Simulation summary

With r²SCAN, we obtain for Ta_Al in ordered In0.5Al0.5P [P-4m2, no. 115] (remark: this charge state isn't settled) a distance from the Ta atom to its nearest neighbour, P (charge -1) of 2.45 Å and a displacement of the Ta atom from the lattice site (charge -1) of 0.10 Å.